## dissociation of adsorbed HCHO into adsorbed CH2 and adsorbed O on the Ru/Si-terminated (110) surface of CsCl-type RuSi
r2SCAN+rVV10//rev-vdW-DF2 results
remark: not checked against measurements
reaction energy (each species adsorbed separately): -0.58 eV

## amorphous Al2O3 surface with an OH density of 7.2 nm⁻², reaction O-H* + MoO2Cl2 → O-MoO2Cl* + HCl at a full inhibitor layer of phenol (bound by phenol + OH* → C6H5O* + H2O; 3.6 per nm²), 1.11 nm² of surface per supercell
r2SCAN+rVV10 results
remark: not checked against measurements; one patch of a glass that a learned potential made; the separated products may be too high; the slab has a lower form
reaction energy (from the separated reactants to the separated products): -0.10 eV

## H2* → 2 H* on Mo(110)
r2SCAN+rVV10//rev-vdW-DF2 results
remark: not checked against measurements
reaction energy (each species adsorbed separately): -1.13 eV

## clean Ru(0001), reaction ZnEt* → Zn* + Et* (further dissociation; following ZnEt2 → ZnEt* + Et*; the grafted Zn is bonded to three Ru of the surface), slab model with a 1.01 nm² lateral cell
RPBE//r2SCAN+rVV10 results
remark: not checked against measurements
reaction energy: 0.57 eV
reaction energy (to the product, at the best site found): 0.32 eV